First-principles data

| Crystal | System | Theory | Remark | Result |
|---|---|---|---|---|
| untwisted (0°) bilayer of CdBr2 atop InSe with the bottom-to-top stacking sequence AbbA BcA | stacking listed bottom to top, anions in uppercase, layers strained to a common in-plane lattice constant | r2SCAN+rVV10 | not checked against measurements | valence-band maximum (VBM) energy referenced to the upper vacuum level, at a fraction 0.26 of the path from Γ to K -6.172 eV; layer-resolved VBM weight (layer 1, numbered bottom to top) 95 %; layer-resolved VBM weight (layer 2, numbered bottom to top) 5 %; E_CBM(Γ) − E_vac (top side) -4.174 eV; contribution of layer 1 from the bottom to the conduction band minimum 80 %; contribution of layer 2 from the bottom to the conduction band minimum 20 % |
| monolayer SnSe2 on a polar monolayer of α-In2Se3-type In2S3 | 1×1 on 1×1 cells, the polar layer strained to fit, the polar layer's dipole towards SnSe2, which lies on its fourfold side | rev-vdW-DF2 with spin-orbit coupling | not checked against measurements | valence band edge Ev at the zone centre relative to the vacuum above the top surface -5.706 eV; layer-resolved VBM weight (layer 1, numbered bottom to top) 100 %; layer-resolved VBM weight (layer 2, numbered bottom to top) 0.00 %; E_CBM at M w.r.t. the vacuum above the top surface -5.426 eV; contribution of layer 1 from the bottom to the conduction band minimum 5 %; contribution of layer 2 from the bottom to the conduction band minimum 95 % |